B2TeO6 in P-1 by r²SCAN+D4 → phonon frequency with the largest IR intensity 1254 cm^-1, maximum IR mode intensity 3079 km/mol per formula unit, summed intensity of all IR-active modes per unit volume 87.50 km/mol per Å³, strength of the most intense infrared absorption line normalised to the summed strength of all lines 37 %, highest Γ-point phonon frequency without LO–TO splitting 1254 cm^-1
rock-salt strontium sulfide, start: r²SCAN by G₀W₀@r²SCAN → lowest direct r2SCAN+G0W0 bandgap 4.91 eV, G₀W₀/r²SCAN gap difference E$_{g}$(direct) − E$_{g}$(fundamental) 0.53 eV; vs experiment: smallest direct gap = 4.83 eV (NaCl type, single crystal, 2 K, direct gap at X point)
Cd1 O4 Zn3 in P2$_{1}$, no. 4 by DD-r²SCANH with spin-orbit coupling → offset of the lowest direct gap above the band gap computed with DD-r²SCANH 0.00 eV
Cd7 Ga1 P16 in P1, no. 1 by r²SCANh → calculated energy gap 1.3 eV
Hf3 N2 Ti1 in Amm2, no. 38 by r2SCAN → formation energy -1.4 eV per atom
Mg1 O8 Ru1 S2 in C2/m, no. 12 by HSEsol → mean atomic volume 11 Å³ per atom
B2 Cr1 O6 Ti1 in R$\bar{3}$, no. 148 by r²SCAN+U → bulk modulus K 202 GPa
Pt2 Sb1 Te3 in P$\bar{3}$m1, no. 164 by LDA → formation energy -0.4 eV per atom
zinc silicate (Zn$_{2}$SiO$_{4}$) in Pbca, no. 61, (001) surface by r2SCAN → surface formation energy 0.7 J/m^2
Ru2 Y1 in P6$_{3}$/mmc, no. 194 by r2SCAN → formation energy -0.3 eV per atom
Ba7 Bi4 Ir1 O20 Rh3 Sr1 in P1, no. 1 by r²SCAN+rVV10 → shear modulus 42 GPa, tensile modulus 110 GPa
Cu1 Fe1 Rh2 in Fm$\bar{3}$m, no. 225 by r2SCAN → formation energy -0.1 eV per atom